Simulation summary

We ran r2SCAN ΔSCF on r2SCAN+rVV10 geometries on a surface Al atom (bonded to 3 O, and to C and Zn of the adsorbate; 0.3 Å above the adsorbate-free surface's top heavy atom) beside intact adsorbed ZnEt2 on pristine α-Al2O3(0001) (coverage 0.73 per nm²) (remark: its lab check passed, but had no case like this; its calibration, in a metal, may not carry over; at best metastable, as a reacted form is lower) and found that its binding energy Eb of the aluminum 2p3/2 level with respect to the vacuum level of the surface without adsorbates (calibrated to one measured line) is 78.82 eV.